Simulation summary

Task: estimate the SOGGA result for Zn2Au2Ba (space group I4/mmm, No. 139).
Answer: E_form -0.4 eV/atom

Task: estimate the PET-MAD-S 1.6 (machine-learned potential) result for InRu3Zr2 (space group P4/mmm, No. 123).
Answer: mean atomic volume 17 Å³ per atom

Q: What does PBEsol+D3(BJ) give for Rb2SeCl4IBr (space group I4mm, No. 107) (-1.2% biaxial strain in the (110) plane)?
A: The E_strain is 1.394 meV/atom and the average of the two in-plane principal stresses (tension taken as positive) is -0.466 GPa.

Task: estimate the r2SCAN result for PbSn2Si (space group C2/m, No. 12).
Answer: N(E) within ~0.4 eV of E_F 0.180 states/eV per atom and highest phonon frequency at q = 0 for the cell used in the calculation 316.3 cm⁻¹

Task: estimate the PBEsol result for Cs2GeClBr5 (space group I4mm, No. 107).
Answer: m_e* 0.39 m0

Q: What does WC give for NaBrCl2 (space group R-3m, No. 166)?
A: The m_e* is 0.86 m0.

Q: What does optPBE-vdW give for In3BSbAs3 (space group Amm2, No. 38)?
A: The mean atomic volume is 27 Å³ per atom.

Q: What does BEEF-vdW give for ordered Ta0.5Nb0.5W3 (space group P4/mmm, No. 123)?
A: The N(E) within ~0.2 eV of E_F is 0.382 states/eV per atom.